With r²SCAN, we obtain for Au4 La3 Sn4 (space group Immm) a shear modulus of 39.9 GPa and a Young's modulus of 103 GPa.
With r²SCAN, we obtain for Ni2PtGe (space group I4/mcm) a shear modulus of 71 GPa and a Young's modulus of 192 GPa.